1. Co3Pt3Ni (11-20) (#160), 6.6 Å film: r2SCAN work function 4.79 eV
2. Cu8Si (#139): HSE12 density of states within about 0.2 eV of the Fermi level 0.197 states/eV per atom
3. Ru2CuAl3 (#123), neutral interstitial O atom (O(i)), 24-atom cell, from the pure elements: r2SCAN (remark: doubtful) formation energy -2.24 eV
4. WIr8 (001) (#139), 5.8 Å film: PBEsol surface energy 3.59 J/m2
5. MgScNiCu (#216): r2SCAN+rVV10 density of states within about 0.2 eV of the Fermi level 0.634 states/eV per atom, mean Fermi velocity 5.617 10⁵ m/s
6. Ta2Mo5C3N4 (#187), P substitutional on C (PC) (next to 3 Mo and 3 Ta), 16.7% P: r2SCAN density of states within about 0.4 eV of the Fermi level 0.429 states/eV per atom
7. ordered PbSnSe0.5Te1.5 (#12): MS1 calculated smallest direct gap 0.256 eV
8. Sc2Cu2Zn (100) (#127), 3.5 Å film: mBEEF density of states within about 0.2 eV of the Fermi level 0.753 states/eV per atom
9. pyroxene-type BiGaO3 (001), 5.0 Å film: vdW-DF electron affinity 2.77 eV
10. VCl2I (#38): HISS largest spin moment on one atom 1.873 μB
11. CeScSb (100) (#139), 8.8 Å film: PBEsol (remark: doubtful) net magnetic moment 0.75 μB/atom
12. ordered CaSnAs0.5P0.5 (#99): PBEsol (remark: without LO-TO splitting) highest zone-center phonon frequency 333 cm-1
13. Rb2PdI6 (I4/m), (101) surface, 12.7 Å film: HSE06 surface energy 0.05 J/m2
14. Ir8In (100) (#139), 8.2 Å film: r2SCAN mean distance to the nearest neighbour 2.634 Å, distance between the film's outermost nuclei 6.621 Å, shortest distance between two atoms 2.609 Å
15. Sr2Sn2Bi, slab cut parallel to the (110) plane, about 9 Å thick (on the ordered crystal's own axes): PBEsol lattice constant a 4.526 Å, lattice constant b 8.250 Å, mean distance to the nearest neighbour 3.147 Å, height between the outermost atoms 7.039 Å
16. SrCaBi6 (P4/mmm), Y substituting for Sr, 1 in 4: PBEsol substitution energy 0.32 eV
17. MgSc3Ru2 (P4/mmm): r2SCAN volume 18.9 Å³/atom
18. Sr2CaPt7Al2 (#166), Pb substitutional on Al (PbAl), 12.5% Pb: HSE06 density of states within about 0.4 eV of the Fermi level 0.284 states/eV per atom
19. Th3P4-type La3Se4, P substitutional on Se (PSe), 6.25% P: r2SCAN-L density of states within about 0.4 eV of the Fermi level 0.717 states/eV per atom
20. ZrTi2N3 (P-3m1), neutral Ti vacancy (site 3 of 3), 48-atom cell, from the pure elements: PBEsol formation energy 4.12 eV
21. Li2NiO3 (010) (#12), 8.4 Å film: EV93 (remark: doubtful: the run may have ended in a false, metastable or unconverged electronic or spin state) largest spin moment on one atom 1.588 μB
22. HfTiTe4 (P2/m), sheet, 1 layer: optB86b-vdW calculated band gap 0.00 eV
23. YNiZn3 (100) (#11), 12.1 Å film: vdW-DF (remark: doubtful: it includes the strain energy of another functional's geometry) surface energy 1.27 J/m2
24. ordered Hf0.6Ti0.4C (#12), Nb substitutional on Ti (NbTi), 1 in 6: r2SCAN lattice constant a 5.558 Å, lattice constant b 16.03 Å, lattice constant c 3.209 Å, mean distance from the doped site to its 6 nearest neighbours 2.262 Å, change in volume per atom 0.467 %